First-principles data

[DFT-r2SCAN] amorphous InGaZnO4 of low density (5.53 g/cm³), In atom (bonded to 6 O at 2.13 to 2.38 Å), defect-free, quenched sample 7 (remark: such values missed their lab check, which had only other elements; a learned potential made the glass): C_Q(¹¹⁵In) = 151 MHz, EFG asymmetry parameter η = 0.43
[DFT-r2SCAN] amorphous In-Ga-Zn oxide (In:Ga:Zn = 10:1:1), In atom (bonded to 5 O; 3.64 Å from the defect) at an O vacancy holding two H (charge +2; as one H on metal and a hydroxyl; the missing O was bonded to 3 In; nearest metals In at 1.8 Å, In at 2.3 Å, In at 2.3 Å, In at 3.2 Å and In at 3.6 Å) (remark: such values missed their lab check, which had only other elements; a learned potential made the glass): C_Q(¹¹⁵In) = -232 MHz, EFG asymmetry parameter η = 0.71